Calculated properties

ZnBeF4 (Cmcm) by r2SCAN → G 33 GPa, tensile modulus 83 GPa
CsMo<sub>3</sub>Te<sub>3</sub> (#176) by r²SCAN+rVV10 → G 18 GPa, tensile modulus 46 GPa
BaPdSe (Cmcm) by r2SCAN → G 13 GPa, tensile modulus 36 GPa
RbDy<sub>2</sub>CuS<sub>4</sub> (#63) by r²SCAN+rVV10 → G 36 GPa, tensile modulus 91 GPa
Zr<sub>3</sub>TaC<sub>4</sub> (#221) by LDA → G 202 GPa, tensile modulus 487 GPa
HfGeSi (#63) by r2SCAN → G 88 GPa, tensile modulus 216 GPa
LaReBeB3 (Pbam) by r2SCAN → G 152 GPa, tensile modulus 356 GPa
Ni<sub>3</sub>CoO<sub>6</sub> (#7) by r2SCAN → G 122 GPa, tensile modulus 313 GPa
L12 Pt3Sn (Pm-3m) by PBEsol → G 67 GPa, tensile modulus 183 GPa
NaBiS2 (P41212) by r²SCAN+rVV10 → G 26 GPa, tensile modulus 62 GPa
Y<sub>5</sub>Si<sub>3</sub> (#140) by PBEsol → G 41 GPa, tensile modulus 102 GPa
Pb<sub>2</sub>MnO<sub>4</sub> (#135) by r²SCAN+U → G 17 GPa, tensile modulus 47 GPa